Calculated properties

| compound | system | functional | remark | result |
|---|---|---|---|---|
| β-Al₁.₂₅In₀.₅Ga₀.₂₅O₃/β-Ga₂O₃, pseudomorphic on β-Al₁.₂₅In₀.₅Ga₀.₂₅O₃(001) | - | a dielectric-dependent hybrid+SOC | this method failed a lab check: barrier for holes | E_v(first layer) - E_v(second layer) -0.176 eV |
| VRh on 6H-SiC(0001) | - | r2SCAN with HSE06 band edges | this method failed its lab check | n-type barrier height 1.19 eV; p-type barrier height 1.72 eV |
| CoSi on AlSb(110) | - | r²SCAN | - | γ_int 1.57 J/m2 |
| Pm3̄m Pd₃Sn(100)/I4/mmm SnF₄(001) interface | - | r2SCAN+rVV10 with HSE06 band edges | this method failed a lab check: a barrier's change between two metals on one substrate | n-type barrier height 0.00 eV; p-type barrier height 5.54 eV |
| film of Fddd Sc₂Se₃(001) on F4̄3m ZnS(110) | - | r2SCAN+rVV10 with HSE06 band edges | - | E_v(film) - E_v(substrate) 0.97 eV; E_c(film) - E_c(substrate) -1.19 eV |
| Pm3̄m SrZrO₃(100) with a Cmcm Pd₃S(111) overlayer | - | r2SCAN+rVV10 | - | shortest distance across the interface 2.12 Å; interface dipole potential 0.98 eV |
| ZrRu on ZnO(10-10) | - | r2SCAN with HSE06 band edges | this method failed its lab check | n-type barrier height -0.17 eV; p-type barrier height 2.67 eV |
| RhSn2 on GaSb(001) | - | r2SCAN with HSE06 band edges | this method failed its lab check | n-type barrier height 0.36 eV; p-type barrier height 0.18 eV |
| P4̄m2 AlGaAs₂(112) [zincblende (110)] with an I23 Bi₁₂SiO₂₀(110) overlayer | - | r2SCAN+rVV10 | - | interfacial work of separation 0.68 J/m2; shortest distance across the interface 1.78 Å; interface dipole potential -1.39 eV |
| P6/mmm YCo₅(101̄0) with an I4/mmm Mn₃Ga(100) overlayer | - | r2SCAN+rVV10 | - | interfacial work of separation 3.55 J/m2; shortest distance across the interface 2.33 Å; Φ(film) − Φ(substrate) -0.53 eV |
| B in place of Si at the interface of TiN(111) on Si(111) | 0.65×10¹⁴ per cm² | r²SCAN | the reference site may not be converged; an idealized interface; this method failed its lab check | solute segregation energy ΔE_seg referenced to a bulk-like site in Si -1.58 eV |
| Ir(001)/Re-terminated rhenium diboride-structured ReB₂(0001) interface | - | r2SCAN+rVV10 | - | interfacial work of separation 6.09 J/m2; metal–substrate work of adhesion W_a (not exceeding 2σ_metal) 6.09 J/m2; contact angle 44 °; film–substrate separation 2.10 Å |
| CuZn(110)/BN(110) (zinc blende type) interface | - | r2SCAN+rVV10 with HSE06 band edges | - | n-type barrier height 2.69 eV |
| film of Pn3̄m SiC₂N₄(111) on R3̄m B₆O(0001) | - | r2SCAN+rVV10 with HSE06 band edges | - | E_v(film) - E_v(substrate) 0.39 eV; E_c(film) - E_c(substrate) 3.14 eV |
| Na(110) on TiO2-ended BaTiO3(001) (cubic perovskite structure) | - | r2SCAN+rVV10 | - | film–substrate separation 1.82 Å |
| HfRh on Si(111) | - | r2SCAN with HSE06 band edges | this method failed its lab check | n-type barrier height 0.51 eV; p-type barrier height 0.61 eV |